Calculated properties

Crystal & System & Functional & Remark & log10 of the reactive sticking coefficient at 250 °C \\
\hline
bare TiN(100) surface & reaction Ru(EtCp)(NC4H4) → C11H12NRu* + H* (by C-H scission, on the surface's metal atoms; Ru(EtCp)(NC4H4) = (ethylcyclopentadienyl)(pyrrolyl)ruthenium) at a full inhibitor layer of acetylacetone (enol) (bound by Hacac → C5H7O2* + ½ H2; 3.4 per nm²), cell footprint 1.78 nm², gas pressure set to 10 Pa & transition-state theory on rev-vdW-DF2//r²SCAN+rVV10 & not checked against measurements; from a constrained structure, not a true saddle; with estimated vibrations & -48.0 \\
a-HfO$_2$ (6.7 OH/nm²) & reaction [C4H9S]* + Y(MeCp)3 → MeCp* + [C4H9S]Y(MeCp)2 (Y(MeCp)3 = tris(methylcyclopentadienyl)yttrium) at a full inhibitor layer of butanethiol (bound by BuSH + OH* → C4H9S* + H2O; 3.3 per nm²), cell footprint 1.19 nm², gas pressure set to 10 Pa & transition-state theory on rev-vdW-DF2//r²SCAN+rVV10 & not checked against measurements; from a constrained structure, not a true saddle; one patch of a glass that a learned potential made; with estimated vibrations & -13.2 \\
bare W(110) & reaction Mo(cht)(CO)3 → Mo(cht)(CO)2* + CO* (Mo(cht)(CO)3 = tricarbonyl(cycloheptatriene)molybdenum) at a full inhibitor layer of 3-hexyne (bound by hexyne → C6H9* + ½ H2; 3.4 per nm²), less one molecule per cell,, 1.48 nm² cell, gas at 10 Pa & transition-state theory on r²SCAN+rVV10 & not checked against measurements; from a constrained structure, not a true saddle; the rate leaves out the wait in a deeper state, so may be far too fast; the top may be a constrained point on the way into the layer; with estimated vibrations & -2.8 \\
amorphous SiO2 with 4.1 F per nm² & reaction Ru(PhEt)(Et-chd) → Ru(PhEt)* + Et-chd (Ru(PhEt)(Et-chd) = (1-ethyl-1,4-cyclohexadiene)(ethylbenzene)ruthenium), 1.45 nm² cell, gas at 10 Pa & transition-state theory on r²SCAN+rVV10 & this method missed its lab check on sticking probabilities; a higher saddle may lie on the way; a lower path may exist; a structure isn't fully relaxed; an unconfirmed saddle; an upper limit; one patch of a glass that a learned potential made; the slab has a lower form & -26.5 \\
a-Al$_2$O$_3$ (7.2 OH/nm²) & reaction O-H* + SiHCl3 → O-SiHCl2* + HCl, cell footprint 1.11 nm², gas pressure set to 10 Pa & transition-state theory on rev-vdW-DF2//r²SCAN+rVV10 & this method missed its lab check on sticking probabilities; a lower path may exist; an adduct forms first, over the path's highest saddle; one patch of a glass that a learned potential made; other bonds change too; the slab has a lower form & -2.4 \\